Computed values

DFT (PBEsol) run on CdZn2HgSeTe3 [No. 8], +2% (001) biaxial strain finished: calculated VBM–CBM gap = 0.3 eV